Calculations on TaNb2C3 (P-3m1) with MS2 yield a density of electronic states g(E) within roughly 0.2 eV on either side of the Fermi level of 0.308 states/eV per atom. Calculations on MgCd2 (C2/m) (ε_biax = -1% in the (001) plane) with GGA-PBEsol yield a density of electronic states g(E) within roughly 0.2 eV on either side of the Fermi level of 0.274 states/eV per atom, an elastic strain energy of 1.701 meV atom⁻¹ and an average in-plane stress (tensile positive) of -0.981 GPa. Calculations on RuCo3GeSi3 (R3) (+1.5% biaxial strain in the (0001) plane) with GGA-PBEsol yield a density of electronic states g(E) within roughly 0.2 eV on either side of the Fermi level of 0.665 states/eV per atom, a spin polarization ratio near the Fermi energy of -41.29 %, a largest atomic spin magnetic moment of 0.268 Bohr magnetons and an elastic strain energy of 5.961 meV atom⁻¹. With optB88-vdW, we obtain for fluorite-type PtGa2 (Fm-3m) a density of electronic states g(E) within roughly 0.2 eV on either side of the Fermi level of 0.451 states/eV per atom and an average Fermi velocity of 9.245 10⁵ m/s. Calculations on TiWN2 (P4/mmm) (on the lattice of TiNbN2) with r²SCAN yield a density of electronic states g(E) within roughly 0.2 eV on either side of the Fermi level of 0.523 states/eV per atom. With GGA-PBEsol, we obtain for AlVC2 (P3m1) a density of electronic states g(E) within roughly 0.2 eV on either side of the Fermi level of 0.273 states/eV per atom. Calculations on HfSi (Cmmm) with GGA-PBE yield a density of electronic states g(E) within roughly 0.2 eV on either side of the Fermi level of 0.469 states/eV per atom. Calculations on Li4HgGeO4 (C2/m) with revTPSS yield a density of electronic states g(E) within roughly 0.2 eV on either side of the Fermi level of 0.159 states/eV per atom. With r2SCAN+rVV10, we obtain for NbMoSe4 (P-6m2) a density of electronic states g(E) within roughly 0.2 eV on either side of the Fermi level of 0.446 states/eV per atom. Calculations on Sn2CGe (Pmm2) (pressure: 1.5 GPa) with GGA-PBEsol yield a density of electronic states g(E) within roughly 0.2 eV on either side of the Fermi level of 0.297 states/eV per atom and an average Fermi velocity of 7.686 10⁵ m/s. Calculations on ReNi2Zn (Pmmm) (on the lattice of MnNi2Zn) with r²SCAN yield a density of electronic states g(E) within roughly 0.2 eV on either side of the Fermi level of 0.902 states/eV per atom and an average Fermi velocity of 2.943 10⁵ m/s. Calculations on AuCuV2Te4 (P-6m2) (pressure: 15 GPa) with PBEsol+SOC yield a density of electronic states g(E) within roughly 0.2 eV on either side of the Fermi level of 0.467 states/eV per atom. With r²SCAN, we obtain for ZrTiMo2Si4 (Pmm2) ([001] axis strained by +2%, remaining dimensions unchanged) a density of electronic states g(E) within roughly 0.2 eV on either side of the Fermi level of 0.547 states/eV per atom, an elastic strain energy of 3.721 meV atom⁻¹ and an axial stress under uniaxial loading (tensile positive) of 3.870 GPa. With LDA, we obtain for NbSiC2 (P-4m2) a density of electronic states g(E) within roughly 0.2 eV on either side of the Fermi level of 0.645 states/eV per atom and an average Fermi velocity of 3.409 10⁵ m/s. Calculations on Al2MnAg (P4/mmm) (lattice fixed to that of Al2MnCu) with GGA-PBE yield a density of electronic states g(E) within roughly 0.2 eV on either side of the Fermi level of 0.508 states/eV per atom, an average Fermi velocity of 3.421 10⁵ m/s, a spin polarization ratio near the Fermi energy of -61.04 % and a largest atomic spin magnetic moment of 1.446 Bohr magnetons. Calculations on an ultrathin sheet of NbSnS2Se2 with WC yield a density of electronic states g(E) within roughly 0.2 eV on either side of the Fermi level of 0.410 states/eV per atom. With GGA-PBEsol, we obtain for PdNiGe2 (Pmn21) (+1.5% uniaxial deformation along [001]) a density of electronic states g(E) within roughly 0.2 eV on either side of the Fermi level of 0.274 states/eV per atom, an elastic strain energy of 1.078 meV atom⁻¹ and an axial stress under uniaxial loading (tensile positive) of 1.431 GPa. Calculations on Ti2PtZn (P4mm) with LAK yield a density of electronic states g(E) within roughly 0.2 eV on either side of the Fermi level of 0.510 states/eV per atom and an average Fermi velocity of 3.788 10⁵ m/s. With LDA (VWN), we obtain for In2TeP (Imma) a density of electronic states g(E) within roughly 0.2 eV on either side of the Fermi level of 0.207 states/eV per atom. With r²SCAN, we obtain for La3AlC (Pm-3m) (ε_biax = +1.5% in the (001) plane) a density of electronic states g(E) within roughly 0.2 eV on either side of the Fermi level of 0.608 states/eV per atom. Calculations on Heusler FeCo2In (Fm-3m) (pressure: 6 GPa) with r²SCAN (remark: doubtful) yield a density of electronic states g(E) within roughly 0.2 eV on either side of the Fermi level of 0.449 states/eV per atom and a spin polarization ratio near the Fermi energy of -25.75 %. Calculations on LuRh3B (Pm-3m) with GGA-PBEsol yield a density of electronic states g(E) within roughly 0.2 eV on either side of the Fermi level of 0.669 states/eV per atom. Calculations on MAX-phase Ta2GaC with revTPSS yield a density of electronic states g(E) within roughly 0.2 eV on either side of the Fermi level of 0.367 states/eV per atom. With LDA (VWN), we obtain for GaSn (I-4m2) a density of electronic states g(E) within roughly 0.2 eV on either side of the Fermi level of 0.541 states/eV per atom and an average Fermi velocity of 10.79 10⁵ m/s.